Computed values

When a Hf-for-La substitution (HfLa) (next to 2 As, 1 P and 3 Se) in rhombohedral La8As3PSe4 (R-3m) (1 in every 16 substituted) is calculated with BEEF-vdW, the DOS within ~0.4 eV of EF is 0.516 states/eV per atom. When neutral Sr on the Al site (SrAl) in trigonal Sr3NbAl2O9 (P-3m1) (45-atom supercell) is calculated with r2SCAN-L, the DOS within ~0.4 eV of EF is 0.376 states/eV per atom. We ran HSE12s on Y5Ir2Sb (I4/mcm) and found that its DOS within ~0.4 eV of EF is 0.717 states/eV per atom. We ran rVV10 on a Ge-for-Si substitution (GeSi) in tetragonal SrRhCoSi2 (I-4m2) (1 in every 10 substituted) and found that its DOS within ~0.4 eV of EF is 0.453 states/eV per atom. We ran r2SCAN+SOC on neutral Zn on the Nb site (ZnNb) in tetragonal NbZn2Ga (P4/mmm) (32-atom supercell) and found that its DOS within ~0.4 eV of EF is 0.259 states/eV per atom. When neutral Sn on the S site (SnS) (site 4 of 7) in monoclinic ordered SnS1.75Te0.25 (Pm) (24-atom supercell) is calculated with HSE06+D3(BJ), the DOS within ~0.4 eV of EF is 0.157 states/eV per atom. We ran rev-vdW-DF2 on a La-for-Sc substitution (LaSc) in cubic K2ScRuO6 (Fm-3m) (1 in every 4 substituted) and found that its DOS within ~0.4 eV of EF is 0.420 states/eV per atom. When tetragonal Y5AgCu2 (I4/mcm) is calculated with DFT-r2SCAN, the DOS within ~0.4 eV of EF is 1.105 states/eV per atom. When Mo5RuAgAl (Pmm2) is calculated with DFT-PBEsol (remark: doubtful: the average over energy may be far from the value at the Fermi level itself, and can even change the other way), the DOS within ~0.4 eV of EF is 0.622 states/eV per atom. We ran HSE03 on neutral Ni on the As site (NiAs) in cubic NiZnAs (F-43m) (24-atom supercell) and found that its DOS within ~0.4 eV of EF is 0.397 states/eV per atom. We ran DFT-HSE06 on an Au-for-Cu substitution (AuCu) in trigonal Pt7Cu2 (P-31m) (1 in every 6 substituted) and found that its DOS within ~0.4 eV of EF is 0.703 states/eV per atom. When tetragonal La2IrAu3Al4 (P-4m2) is calculated with optB88-vdW, the DOS within ~0.4 eV of EF is 0.594 states/eV per atom. When A15 Mo3Ge is calculated with OFR2, the DOS within ~0.4 eV of EF is 0.497 states/eV per atom. We ran r2SCAN+D3(BJ) on a Br-for-S substitution (BrS) (site 5 of 5) in monoclinic Sn4S5SeTe2 (Pm) (1 in every 10 substituted) and found that its DOS within ~0.4 eV of EF is 0.238 states/eV per atom. We ran HISS on a neutral Sr interstitial (Sr_i) in orthorhombic Sr3Pd4Sb4 (Immm) (33-atom supercell) and found that its DOS within ~0.4 eV of EF is 0.337 states/eV per atom. When Ga substituting for In (site 3 of 5) in Au4In5Sn3 (Cm) (1 in 15) is calculated with DFT-r2SCAN, the DOS within ~0.4 eV of EF is 0.324 states/eV per atom.